Computed values

[r2SCAN+rVV10] cubic barium tin oxide: density = 7.23 g/cm³, energy above competing phases = -41 meV/atom, cohesive energy = 5.41 eV/atom; vs experiment: density 7.238 g/cm³
[Boltzmann equation in r2SCAN] HgTe in F-43m, temperature: 300: mean width of the phonons, as a share of their frequency, at 300 K by the Boltzmann equation in r2SCAN = 8.28 %
[r2SCAN+rVV10] Y2BiSe in R-3m, no. 166: shear modulus = 43 GPa, Young's modulus = 107 GPa
[DFT-r2SCAN] Y3ScS6 in R3, no. 146: computed least direct gap = 2.78 eV
[r2SCAN+rVV10] Cu2HgSiTe2S2 in C2, no. 5: lattice thermal conductivity along a at 300 K by the Boltzmann equation in r2SCAN = 1.32 W/(m K), lattice thermal conductivity along b at 300 K by the Boltzmann equation in r2SCAN = 1.54 W/(m K), lattice thermal conductivity along c at 300 K by the Boltzmann equation in r2SCAN = 1.70 W/(m K), free path beyond which half of the heat is carried at 300 K by the Boltzmann equation in r2SCAN = 64.2 nm, mean lattice thermal conductivity with one isotope of each element at 300 K by the Boltzmann equation in r2SCAN = 1.48 W/(m K), share of the heat-carrying phonons' scattering that is by four-phonon collisions at 300 K by the Boltzmann equation in r2SCAN = 24.9 %
[HSE06 with spin-orbit coupling] Si2Te in Cmcm: band gap by HSE06 with spin-orbit coupling = 0.06 eV, inversion energy by HSE06 (negative if inverted) = 0.49 eV
[r2SCAN+rVV10] Sr2Al2O5 in Ima2, no. 46: magnetic moment = 0.0 μB per atom
[DFT-r2SCAN] MgPd6Tl in I4mm, no. 107: volume = 16 Å³ per atom
[DFT-r2SCAN] GaTaO4 in I41md, no spin: computed least direct gap = 2.94 eV
[r2SCAN+rVV10] Hg2Ge2AsP3 in C2: shear modulus = 38 GPa, Young's modulus = 97 GPa
[Boltzmann equation in the hybrid HSE06] Ca2LaRuO6 in Pc (remark: without scattering by spins): ratio of the best direction's lattice thermal conductivity to the worst's at 300 K by the Boltzmann equation in HSE06 = 1.07, lattice thermal conductivity in its worst direction at 300 K by the Boltzmann equation in HSE06 = 2.00 W/(m K), mean lattice thermal conductivity in HSE06 at 300 K = 2.09 W/(m K)
[Meep, on r2SCAN] Sr2Pd5Sb3 in Ibam, no. 72: wire-grid extinction ratio at 248 nm = 22.4 dB, wire-grid transmittance at 248 nm = 44 %
[DD-RSH-CAM with spin-orbit coupling] Zn2SiTe4 in I-42m, no. 121: computed band gap = 1.9 eV
[strained cells' stresses (r2SCAN+rVV10)] potassium tetrabromoindate (KInBr4) in Pnna, no. 52: longitudinal modulus, as AMSET was given it = 22 GPa
[strained cells' levels (r2SCAN, without spin-orbit coupling)] InSbS3 in P2_1/m, no. 11: electrons' deformation potential = 2.9 eV
[DFT-r2SCAN] CaPbTe2 in R-3m, (0001) surface: surface energy = 0.4 J/m²
[DFT-r2SCAN] chalcopyrite copper indium telluride (110) surface: surface energy = 0.3 J/m²
[DFT-r2SCAN] Sc2SnTe in R-3m: volume = 26 Å³ per atom
[a fit to the RPA's screening (on r2SCAN's bands)] Hg2BeTe3 in Cmc2_1, no. 36: inverse range of the screening = 1.15 Å⁻¹
[Boltzmann equation in r2SCAN+D4] Bi2SbTe3 in P-3m1, no. 164: share of the lattice thermal conductivity that is tunnelling between modes at 300 K by the Boltzmann equation in r2SCAN = 6.82 %, mean width of the phonons, as a share of their frequency, in r2SCAN with dispersion forces at 300 K = 2.0 %
[revTPSS] rock salt yttrium arsenide: density = 5.59 g/cm³, states at Fermi level = 0.11 per eV per atom; vs experiment: density 5.59 g/cm³ (cubic)
[DFT-r2SCAN] Hf5O2 (20-1) surface in C2/c, no. 15: surface energy = 2.0 J/m²
[r2SCAN+rVV10] InAsO3 in Pnma, no. 62: density = 6.38 g/cm³, energy above competing phases = 24 meV/atom, cohesive energy = 4.43 eV/atom
[DFT-HSE06] Na4Mn5O12 in C2/c, no. 15: computed least direct gap = 3.04 eV
[derived from Eliashberg theory (on r2SCAN's linear response, with PBEsol's spin-orbit correction)] KLiSn in I4/mmm: thermodynamic critical field at 0 K = 0 mT
[DFT-r2SCAN] Fe3RhAs8 in P2/m, no. 10: largest atomic moment = 0.97 μB, magnetisation = 0.02 T, size of the spin polarisation at Fermi level = 10 %, lead of parallel spins over the best other order = -28 meV per magnetic atom
[r2SCAN, for the best-conducting or the mean polarisation] TbCoSi3 in I4mm, no. 107 (remark: above a zero of ε1 at 0.93 eV that is too damped to count): energy of the lowest plasmon for the best-conducting or the mean polarisation = 17.75 eV
[r2SCAN+rVV10] SrBiSb in Cmcm, no. 63: density = 7.19 g/cm³, energy above competing phases = 8 meV/atom, cohesive energy = 3.20 eV/atom, states at Fermi level = 0.24 per eV per atom
[r2SCAN+rVV10] ordered Mg0.25Cd0.75Se in P-43m, no. 215, temperature: 300: lattice thermal conductivity along c at 300 K by the Boltzmann equation in r2SCAN = 4.76 W/(m K)
[r2SCAN+U] Hf2MoO6 in P-1, no. 2: density = 9.06 g/cm³, energy above competing phases = 76 meV/atom
[r2SCAN+rVV10] weberite calcium pyroantimonate: formation energy = -2.4 eV per atom
[r2SCAN+rVV10, for the best-conducting or the mean polarisation] Cu5Sn2Te7 in C2, no. 5 (remark: above a zero of ε1 at 0.78 eV that is too damped to count): energy of the lowest plasmon for the best-conducting or the mean polarisation = 15.54 eV